Simulation summary

Co (space group P6$_{3}$/mmc, No. 194), unsupported 1.19-nm-thick nanosheet with (0001) faces, made, 6 atomic planes, ordered array of 9.6 N adatoms per nm² on the upper surface, at 300 K, current flow in the [11-20] direction, resolved by projecting onto atom-centered spheres by DFT (PBEsol) => fraction of the ballistic conductance carried by the adsorbed N atoms 2.5 %, proportion of the total ballistic conductance G$_{bal}$ in atomic plane 1, counting from the top 20.6 %, proportion of the total ballistic conductance G$_{bal}$ in atomic plane 2, counting from the top 15.3 %, proportion of the total ballistic conductance G$_{bal}$ in atomic plane 3, counting from the top 14.0 %, proportion of the total ballistic conductance G$_{bal}$ in atomic plane 4, counting from the top 17.0 %, proportion of the total ballistic conductance G$_{bal}$ in atomic plane 5, counting from the top 13.3 %
ScAl (space group Pm-3m), free-standing 4.06 nm thick (110) film, 17 atomic layers, 300 K, current along [001], by projection on atomic spheres by DFT (r2SCAN) => layer-resolved ballistic conductance fraction (layer 7 from the top, mixed Al–Sc plane) 5.9 %, layer-resolved ballistic conductance fraction (layer 8 from the top, mixed Al–Sc plane) 5.8 %, layer-resolved ballistic conductance fraction (layer 9 from the top, mixed Al–Sc plane) 5.7 %, layer-resolved ballistic conductance fraction (layer 10 from the top, mixed Al–Sc plane) 5.8 %, layer-resolved ballistic conductance fraction (layer 11 from the top, mixed Al–Sc plane) 5.9 %, layer-resolved ballistic conductance fraction (layer 12 from the top, mixed Al–Sc plane) 5.7 %
Os (space group P6$_{3}$/mmc, No. 194), unsupported 1.08-nm-thick nanosheet with (0001) faces, made, 5 atomic planes, ordered array of 7.7 N adatoms per nm² on the upper surface, at 300 K, current flow in the [11-20] direction, resolved by projecting onto atom-centered spheres by DFT (r2SCAN) => fraction of the ballistic conductance carried by the adsorbed N atoms 1.7 %, proportion of the total ballistic conductance G$_{bal}$ in atomic plane 1, counting from the top 19.9 %, proportion of the total ballistic conductance G$_{bal}$ in atomic plane 2, counting from the top 18.5 %, proportion of the total ballistic conductance G$_{bal}$ in atomic plane 3, counting from the top 17.2 %, proportion of the total ballistic conductance G$_{bal}$ in atomic plane 4, counting from the top 16.8 %, proportion of the total ballistic conductance G$_{bal}$ in atomic plane 5, counting from the top 25.8 %
NbP (space group I41md), free-standing 1.75 nm thick (112) film, 16 atomic layers, unlike faces with the top one Nb-terminated, 300 K, current along [1-10], by projection on atomic spheres by DFT (r2SCAN) (remark: magnetic here, unlike the bulk, perhaps spuriously; functionals differ widely on its moments) => fraction of the ballistic conductance carried by layer 7 from the top (Nb) 6.7 %, fraction of the ballistic conductance carried by layer 8 from the top (P) 0.4 %, fraction of the ballistic conductance carried by layer 9 from the top (Nb) 6.4 %, fraction of the ballistic conductance carried by layer 10 from the top (P) 0.4 %, fraction of the ballistic conductance carried by layer 11 from the top (Nb) 7.0 %, fraction of the ballistic conductance carried by layer 12 from the top (P) 0.4 %
Mo (space group Im-3m), free-standing 1.18 nm thick (111) film, 13 atomic layers, with 5.8 Cl atoms/nm² adsorbed in an ordered layer on the top face, 300 K, current along [10-1], by projection on atomic spheres by DFT (r2SCAN) => fraction of the ballistic conductance carried by the adsorbed Cl atoms 0.8 %, proportion of the total ballistic conductance G$_{bal}$ in atomic plane 1, counting from the top 10.3 %, proportion of the total ballistic conductance G$_{bal}$ in atomic plane 2, counting from the top 3.8 %, proportion of the total ballistic conductance G$_{bal}$ in atomic plane 3, counting from the top 8.1 %, proportion of the total ballistic conductance G$_{bal}$ in atomic plane 4, counting from the top 4.8 %, proportion of the total ballistic conductance G$_{bal}$ in atomic plane 5, counting from the top 8.1 %
Ni$_{2}$Si (space group Pnma, No. 62), unsupported 0.7-nm-thick nanosheet with (001) faces, made, 12 atomic layers thick, Ni surface and Si subsurface layers 0.64 Å apart on each side before relaxation, [010] transport at 300 K, resolved by projection onto atom-centered spheres by DFT (r2SCAN) => fraction of the ballistic conductance carried by layer 7 from the top (Ni) 10.9 %, fraction of the ballistic conductance carried by layer 8 from the top (Si) 1.9 %, fraction of the ballistic conductance carried by layer 9 from the top (Ni) 10.4 %, fraction of the ballistic conductance carried by layer 10 from the top (Ni) 12.3 %, fraction of the ballistic conductance carried by layer 11 from the top (Si) 1.9 %, fraction of the ballistic conductance carried by layer 12 from the top (Ni) 12.7 %
Au (space group Fm-3m, No. 225), unsupported 0.71-nm-thick nanosheet with (111) faces, made, 3 atomic planes, ordered array of 6.8 Cl adatoms per nm² on the upper surface, at 300 K, current flow in the [10-1] direction, resolved by projecting onto atom-centered spheres by DFT (r2SCAN) (remark: the adsorbed atoms are so close that they probably repel and overlap) => fraction of the ballistic conductance carried by the adsorbed Cl atoms 14.3 %, proportion of the total ballistic conductance G$_{bal}$ in atomic plane 1, counting from the top 24.6 %, proportion of the total ballistic conductance G$_{bal}$ in atomic plane 2, counting from the top 29.8 %, proportion of the total ballistic conductance G$_{bal}$ in atomic plane 3, counting from the top 31.3 %
TiSi$_{2}$ (space group Fddd, No. 70), unsupported 1.24-nm-thick nanosheet with (111) faces, made, shortest axis a, longest axis c, slab of 20 atomic planes terminated by Si on both sides, cut 0.28 Å above the next Si plane, top face carrying an ordered O layer at 4.4 atoms nm⁻², at 300 K with current in the [1-10] direction, resolved by projection onto atom-centred spheres by DFT (r2SCAN) (remark: partly reconstructed from the ideal cut) => fraction of the ballistic conductance carried by layer 12 from the top (Si) 1.3 %, fraction of the ballistic conductance carried by layer 13 from the top (Si) 1.2 %, fraction of the ballistic conductance carried by layer 14 from the top (Si) 1.1 %, fraction of the ballistic conductance carried by layer 15 from the top (Si) 1.3 %, fraction of the ballistic conductance carried by layer 16 from the top (Ti) 13.6 %, fraction of the ballistic conductance carried by layer 17 from the top (Ti) 15.0 %
RuAl (space group Pm-3m), free-standing 1.04 nm thick (100) film, 7 atomic layers, both faces Al-terminated, with 5.6 O atoms/nm² adsorbed in an ordered layer on the top face, 300 K, current along [010], by projection on atomic spheres by DFT (r2SCAN) => fraction of the ballistic conductance carried by layer 7 from the top (Al) 0.9 %
Os$_{2}$Al$_{3}$ (space group I4/mmm, No. 139), unsupported 0.36-nm-thick nanosheet with (101) faces, made, 6 atomic layers, symmetric Al termination, as-cut d$_{12}$ = 0.59 Å to the subsurface Al layer, T = 300 K, I ∥ [010], atomic-sphere projection by DFT (r2SCAN) => fraction of the ballistic conductance carried by layer 1 from the top (Al) 3.1 %, fraction of the ballistic conductance carried by layer 2 from the top (Al) 3.8 %, fraction of the ballistic conductance carried by layer 3 from the top (Os) 43.2 %
PdSi (space group Pnma), free-standing 1.23 nm thick (001) film, 16 atomic layers, both faces Si-terminated and cut 0.73 Å above the next Pd layer, 300 K, current along [010], by projection on atomic spheres by DFT (r2SCAN) => fraction of the ballistic conductance carried by layer 1 from the top (Si) 7.1 %, fraction of the ballistic conductance carried by layer 2 from the top (Pd) 10.7 %, fraction of the ballistic conductance carried by layer 3 from the top (Pd) 8.4 %, fraction of the ballistic conductance carried by layer 4 from the top (Si) 3.3 %, fraction of the ballistic conductance carried by layer 5 from the top (Si) 2.7 %, fraction of the ballistic conductance carried by layer 6 from the top (Pd) 7.5 %
CuAl$_{2}$ (space group I4/mcm, No. 140), unsupported 4.8-nm-thick nanosheet with (110) faces, made, 45 atomic layers, symmetric Al termination, as-cut d$_{12}$ = 1.35 Å to the subsurface Al layer, T = 300 K, I ∥ [001], atomic-sphere projection by DFT (r2SCAN) => fraction of the ballistic conductance carried by layer 25 from the top (Al) 2.0 %, fraction of the ballistic conductance carried by layer 26 from the top (Al) 1.0 %, fraction of the ballistic conductance carried by layer 27 from the top (Cu) 5.0 %, fraction of the ballistic conductance carried by layer 28 from the top (Al) 1.0 %, fraction of the ballistic conductance carried by layer 29 from the top (Al) 2.1 %, fraction of the ballistic conductance carried by layer 30 from the top (Al) 1.0 %
TaN (space group Fm-3m, No. 225), free-standing [100] nanowire (d = 0.99 nm), 32 atoms per unit cell, composition Ta$_{16}$N$_{16}$, T = 300 K, transport along the wire axis, projected onto atomic spheres by DFT (r2SCAN) (remark: magnetic here, unlike the bulk, perhaps spuriously; functionals differ widely on its moments) => relative contribution of under-coordinated atoms to the ballistic conductance 81.0 %
NiSi (space group Pnma, No. 62), unsupported 1.11-nm-thick nanosheet with (001) faces, made, conduction along [010] at 300 K, partitioned by atomic-sphere projection weights, slab of 16 atomic layers cleaved to leave Si 0.59 Å above the underlying Ni plane on each face, ordered array of 5.9 O adatoms per nm² on the upper face by DFT (r2SCAN) => fraction of the ballistic conductance carried by layer 6 from the top (Ni) 9.7 %, fraction of the ballistic conductance carried by layer 7 from the top (Ni) 9.0 %, fraction of the ballistic conductance carried by layer 8 from the top (Si) 2.4 %, fraction of the ballistic conductance carried by layer 9 from the top (Si) 2.6 %, fraction of the ballistic conductance carried by layer 10 from the top (Ni) 9.4 %, fraction of the ballistic conductance carried by layer 11 from the top (Ni) 10.5 %
TaC (space group Fm-3m, No. 225), unsupported 1.16-nm-thick nanosheet with (111) faces, made, 9 atomic planes, both outermost planes Ta, [10-1] transport at 300 K, from projections onto atom-centered spheres by DFT (r2SCAN) => fraction of the ballistic conductance carried by layer 1 from the top (Ta) 19.4 %, fraction of the ballistic conductance carried by layer 2 from the top (C) 2.5 %, fraction of the ballistic conductance carried by layer 3 from the top (Ta) 13.5 %, fraction of the ballistic conductance carried by layer 4 from the top (C) 3.2 %, fraction of the ballistic conductance carried by layer 5 from the top (Ta) 22.9 %
OsSi (space group Pm-3m, No. 221), unsupported 0.76-nm-thick nanosheet with (111) faces, made, 9 atomic planes, both outermost planes Si, [10-1] transport at 300 K, from projections onto atom-centered spheres by DFT (r2SCAN) => fraction of the ballistic conductance carried by layer 1 from the top (Si) 4.3 %, fraction of the ballistic conductance carried by layer 2 from the top (Os) 25.7 %, fraction of the ballistic conductance carried by layer 3 from the top (Si) 3.5 %, fraction of the ballistic conductance carried by layer 4 from the top (Os) 16.0 %, fraction of the ballistic conductance carried by layer 5 from the top (Si) 0.9 %
Al$_{3}$Hf (space group I4/mmm, No. 139), unsupported 1.17-nm-thick nanosheet with (112) faces, made, TiAl3-type structure, 5 atomic layers, 300 K, conduction along [11-1], from projections on atomic spheres by DFT (r2SCAN) => layer-resolved ballistic conductance fraction (layer 1 from the top, mixed Al–Hf plane) 27.9 %, layer-resolved ballistic conductance fraction (layer 2 from the top, mixed Al–Hf plane) 15.5 %, layer-resolved ballistic conductance fraction (layer 3 from the top, mixed Al–Hf plane) 13.2 %
Rh (space group Fm-3m, No. 225), unsupported 1.14-nm-thick nanosheet with (100) faces, made, 6 atomic planes, ordered array of 6.9 Cl adatoms per nm² on the upper surface, at 300 K, current flow in the [011] direction, resolved by projecting onto atom-centered spheres by DFT (r2SCAN) (remark: magnetic here, unlike the bulk, perhaps spuriously; functionals differ widely on its moments) => proportion of the total ballistic conductance G$_{bal}$ in atomic plane 6, counting from the top 17.6 %
Cu$_{3}$Al (space group Pmmn, No. 59), unsupported 1.16-nm-thick nanosheet with (010) faces, made, with the a axis shorter than b, 9 atomic layers, both faces Al/Cu-terminated, 300 K, current along [100], by projection on atomic spheres by DFT (r2SCAN) => layer-resolved ballistic conductance fraction (layer 1 from the top, mixed Al–Cu plane) 9.3 %, fraction of the ballistic conductance carried by layer 2 from the top (Cu) 13.6 %, layer-resolved ballistic conductance fraction (layer 3 from the top, mixed Al–Cu plane) 8.8 %, fraction of the ballistic conductance carried by layer 4 from the top (Cu) 13.9 %, layer-resolved ballistic conductance fraction (layer 5 from the top, mixed Al–Cu plane) 9.1 %
AuAl2 (space group Fm-3m), free-standing 1.07 nm diameter [110] nanowire, 21 atoms per repeat, as Al14Au7, 300 K, current along the wire, by projection on atomic spheres by DFT (r2SCAN) (remark: partly reconstructed from the ideal cut) => relative contribution of under-coordinated atoms to the ballistic conductance 80.0 %
Pt$_{2}$Si (space group I4/mmm, No. 139), unsupported 1.29-nm-thick nanosheet with (001) faces, made, 9 atomic planes, both outermost planes Si, [010] transport at 300 K, from projections onto atom-centered spheres by DFT (r2SCAN) => fraction of the ballistic conductance carried by layer 1 from the top (Si) 6.7 %, fraction of the ballistic conductance carried by layer 2 from the top (Pt) 20.2 %, fraction of the ballistic conductance carried by layer 3 from the top (Si) 2.0 %, fraction of the ballistic conductance carried by layer 4 from the top (Pt) 19.9 %, fraction of the ballistic conductance carried by layer 5 from the top (Si) 2.5 %
CoSi (space group P2$_{1}$3, No. 198), unsupported 0.76-nm-thick nanosheet with (111) faces, made, N-covered top face (3 atoms per nm², ordered), Co termination cut 0.71 Å above the next Si layer, opposite face unlike it, 12 atomic planes, current along [10-1] at 300 K, decomposed by projecting on atomic spheres by DFT (r2SCAN) (remark: magnetic here, unlike the bulk, perhaps spuriously; functionals differ widely on its moments) => fraction of the ballistic conductance carried by the adsorbed N atoms 2.0 %, fraction of the ballistic conductance carried by layer 1 from the top (Co) 12.2 %, fraction of the ballistic conductance carried by layer 2 from the top (Si) 3.2 %, fraction of the ballistic conductance carried by layer 3 from the top (Co) 23.5 %, fraction of the ballistic conductance carried by layer 4 from the top (Si) 0.8 %, fraction of the ballistic conductance carried by layer 5 from the top (Co) 6.4 %